- Ba3(O2)4 (space group P21/m, #11): r2SCAN modulus of elasticity in shear 15 GPa, Young's modulus E 40 GPa
- BaPtGa (space group P-6m2, #187): r2SCAN modulus of elasticity in shear 11 GPa, Young's modulus E 32 GPa
- Ni2Th7O12 (space group I4/mmm, #139): r2SCAN modulus of elasticity in shear 62 GPa, Young's modulus E 166 GPa
- cubic LiZnSb: r2SCAN modulus of elasticity in shear 36 GPa, Young's modulus E 87 GPa
- Zr8Sn (space group I4/mmm): r2SCAN modulus of elasticity in shear 40 GPa, Young's modulus E 106 GPa
- Ti5V2B6C3 (space group Cmmm, #65): r2SCAN modulus of elasticity in shear 214 GPa, Young's modulus E 505 GPa
- Sc2S3 (space group Fddd, #70): r2SCAN modulus of elasticity in shear 42 GPa, Young's modulus E 102 GPa
- YFeB2 (space group Pnma): r2SCAN modulus of elasticity in shear 113 GPa, Young's modulus E 265 GPa
- Cu21W11Se4S40 (space group C2, #5): r2SCAN modulus of elasticity in shear 15 GPa, Young's modulus E 36 GPa
- ScB3C3 (space group R-3c, #167): r2SCAN modulus of elasticity in shear 112 GPa, Young's modulus E 277 GPa
- half-Heusler NbIrSn: r2SCAN modulus of elasticity in shear 78 GPa, Young's modulus E 206 GPa
- Ba2La2Sb3 (space group I-4, #82): r2SCAN modulus of elasticity in shear 21 GPa, Young's modulus E 53 GPa
- CaYbNi4 (space group F-43m): r2SCAN modulus of elasticity in shear 48 GPa, Young's modulus E 127 GPa
- Ta2ReAu (space group P4/nmm): r2SCAN modulus of elasticity in shear 100 GPa, Young's modulus E 265 GPa
- Co3NiAs12 (space group R-3, #148): r2SCAN modulus of elasticity in shear 84 GPa, Young's modulus E 204 GPa
- CaReO4 (space group I41/a, #88): r2SCAN modulus of elasticity in shear 36 GPa, Young's modulus E 94 GPa
- NaFe10Co12Bi2 (space group P4/mmm, #123): r2SCAN modulus of elasticity in shear 54 GPa, Young's modulus E 136 GPa
- Ca3AsN (space group Pnma): r2SCAN modulus of elasticity in shear 50 GPa, Young's modulus E 119 GPa
- Np4Zr5C5N4 (space group I4/mmm, #139): r2SCAN modulus of elasticity in shear 124 GPa, Young's modulus E 308 GPa
- Tl4Al2SiTe2S5 (space group P-1, #2): r2SCAN+rVV10 modulus of elasticity in shear 6 GPa, Young's modulus E 16 GPa
- TiV2O7 (space group Pa-3): r2SCAN modulus of elasticity in shear 39 GPa, Young's modulus E 98 GPa
- ZnHfN2 (space group Pna21): r2SCAN modulus of elasticity in shear 51 GPa, Young's modulus E 137 GPa
- palmierite-type Sr3V2O8: r2SCAN+U modulus of elasticity in shear 39 GPa, Young's modulus E 102 GPa
- Cu2WO4 (space group P2/c, #13): r2SCAN modulus of elasticity in shear 31 GPa, Young's modulus E 80 GPa
- Zr7Te6 (space group Immm): r2SCAN+rVV10 modulus of elasticity in shear 53 GPa, Young's modulus E 135 GPa
- Ti2V2O9 (space group C2/m): r2SCAN modulus of elasticity in shear 28 GPa, Young's modulus E 71 GPa
- K2CuV2O6(O2) (space group Pc): r2SCAN+U modulus of elasticity in shear 16 GPa, Young's modulus E 42 GPa
- TlB2C6 (space group P6/mmm, #191): r2SCAN modulus of elasticity in shear 52 GPa, Young's modulus E 133 GPa
- Cs10Ge4Te3 (space group R3m, #160): r2SCAN+rVV10 modulus of elasticity in shear 5 GPa, Young's modulus E 13 GPa
- NiBi (space group Cmcm): r2SCAN modulus of elasticity in shear 32 GPa, Young's modulus E 85 GPa
- YScIr2 (space group Fm-3m, #225): r2SCAN modulus of elasticity in shear 44.8 GPa, Young's modulus E 123 GPa
- Pd16B3 (space group C2/c, #15): r2SCAN modulus of elasticity in shear 44 GPa, Young's modulus E 123 GPa